IrH(PF3)4 adsorbed on Si-terminated IrSi(011) (axes b < a < c) precovered with 5.1 Cl per nm², slab cell with a surface area of 1.57 nm² by optB88-vdW//rev-vdW-DF2 (remark: the same calculation in rev-vdW-DF2 missed its lab check on clean surfaces) => ΔE<sub>ads</sub> (negative for stable adsorption) -0.61 eV
AlMe3 adsorbed on hydroxylated bixbyite Y2O3(111), with 3.1 bridging OH per nm², molecular adsorption, coverage 0.52 nm⁻² by HSE06-D3//r2SCAN+rVV10 (remark: not checked against measurements; counts from the monomer, though the vapour can be largely dimers) => binding energy to the surface (negative if bound) -2.92 eV
aniline adsorbed on bare monoclinic ZrO2(-111), molecular adsorption, coverage 0.75 nm⁻² by RPA+rSE@PBEsol//r2SCAN+rVV10 (remark: not checked against measurements) => binding energy to the surface (negative if bound) -1.75 eV
InMe3 adsorbed on chlorinated rutile TiO2(110), with 2.6 terminal Cl and 2.6 bridging Cl per nm², coverage 0.87 per nm², intact by r2SCAN+rVV10 in VASP (remark: not checked against measurements; partly dissociated, with a bond stretched by over 18%; depends on the slab's thickness; at best metastable, as a reacted form is lower in r2SCAN+rVV10) => binding energy to the surface (negative if bound) -1.36 eV
hydroxylated α-Al<sub>2</sub>O<sub>3</sub>(0001) (15.3 bridging OH per nm²) with adsorbed GeH<sub>2</sub>, molecular adsorption, coverage 0.73 nm⁻² by ωB97M-V//r2SCAN+rVV10 (remark: not checked against measurements) => binding energy to the surface (negative if bound) -1.48 eV
O2 adsorbed on TiN(111), with a full layer of NH in the places of the next N, coverage 1.08 per nm², intact by rev-vdW-DF2 (remark: not checked against measurements; an idealized termination; a bond of the surface opens) => binding energy to the surface (negative if bound) -1.66 eV
3-hexyne adsorbed on α-cristobalite SiO2(101) with 2.4 OSiMe3 and 2.4 OH per nm², coverage 0.61 per nm², intact by r2SCAN+rVV10 (remark: not checked against measurements; distant slab atoms move, so it may depend on the cell's size; one of several forms of this termination; at best metastable, as a reacted form is lower in r2SCAN+rVV10) => binding energy to the surface (negative if bound) -0.74 eV
BMe3 adsorbed on fluorinated monoclinic HfO2(-111), with 18.3 F per nm², molecular adsorption, coverage 0.76 nm⁻² by HSE06-D3//r2SCAN+rVV10 (remark: not checked against measurements; the surface is metastable, as it has a lower form) => binding energy to the surface (negative if bound) -0.47 eV
BCl<sub>3</sub> adsorbed on the clean Ru(0001) surface, molecular adsorption, coverage 0.99 nm⁻² by RPA@PBEsol//r2SCAN+rVV10 (remark: not checked against measurements; at best metastable, as a reacted form is lower in r2SCAN+rVV10) => binding energy to the surface (negative if bound) -1.31 eV
SiH<sub>2</sub>I<sub>2</sub> on bare, buckled-dimer Si<sub>0.5</sub>Ge<sub>0.5</sub>(100) with p(2×2) periodicity, molecular adsorption, coverage 0.82 nm⁻² by HSE06-D3//r2SCAN+rVV10 (remark: the same calculation in r2SCAN+rVV10 missed its lab check; one random arrangement of the alloy; at best metastable, as a reacted form is lower in r2SCAN+rVV10) => binding energy to the surface (negative if bound) -1.08 eV
NH3 adsorbed on bare amorphous InGaZnO4, coverage 0.86 per nm², intact by RPBE-D3//r2SCAN+rVV10 (remark: not checked against measurements; one small patch, and a learned potential made the glass) => binding energy to the surface (negative if bound) -1.49 eV
adsorbed C<sub>2</sub>H<sub>6</sub> on the Mo–Si-terminated t-MoSi<sub>2</sub>(110) surface (t = tetragonal) by r2SCAN+rVV10//rev-vdW-DF2 (remark: the same calculation in rev-vdW-DF2 missed its lab check) => ΔE<sub>ads</sub> (negative for stable adsorption) -0.41 eV, ΔE<sub>f</sub> [CH<sub>4</sub>(g)/H<sub>2</sub>(g) reference] 0.40 eV